First-principles data

r²SCAN run on germanium [Fd-3m], ordered alloy with P on 1 of 16 Ge sites, cell formula Ge15P, SG F-43m, charge 0, shear plane (111), shear direction [11-2], other σ_ij = 0 finished: shear component of the Cauchy stress at an imposed shear strain of 1.4% = 0.38 GPa, shear component of the Cauchy stress at an imposed shear strain of 3.5% = 0.89 GPa, shear component of the Cauchy stress at an imposed shear strain of 7% = 1.65 GPa, shear component of the Cauchy stress at an imposed shear strain of 10.5% = 2.50 GPa, shear component of the Cauchy stress at an imposed shear strain of 14% = 3.31 GPa, shear component of the Cauchy stress at an imposed shear strain of 17.5% = 4.12 GPa
r²SCAN run on pentatungsten trisilicide [I4/mcm], W5Si3 structure, sheared on the (110) plane in the [1-11] direction, all other stresses zero finished: shear component of the Cauchy stress at an imposed shear strain of 1.4% = 2.02 GPa, shear component of the Cauchy stress at an imposed shear strain of 3.5% = 5.00 GPa, shear component of the Cauchy stress at an imposed shear strain of 7% = 9.69 GPa, shear component of the Cauchy stress at an imposed shear strain of 10.5% = 13.6 GPa, shear component of the Cauchy stress at an imposed shear strain of 14% = 16.3 GPa, shear component of the Cauchy stress at an imposed shear strain of 17.5% = 17.7 GPa